Computed values

## reaction OH* → H* + O* on Si-terminated tetragonal MoSi2(112) precovered with 12.1 O per nm², lateral cell area: 1.24 nm²
RPBE//rev-vdW-DF2 results
remark: not checked against measurements; the surface itself rearranges; the layer rearranges into a higher form than its reference, and a lower one may exist; the layer has a lower arrangement that the search missed; may include a further rebuilding of the surface
ΔrE for separately adsorbed species: 0.75 eV